First-principles data

| compound | space group | theory | formation enthalpy [eV atom⁻¹] |
|---|---|---|---|
| CrNpOS<sub>2</sub> | C2/m | r2SCAN | -2.14 |